ordered ZnS0.5Se0.5 in P3m1, +1% biaxial strain in the (11-20) plane / PET-OMat-S (machine-learned potential) / energy relative to the unstrained structure: 1.531 meV/atom / average in-plane stress (tensile positive): 1.135 GPa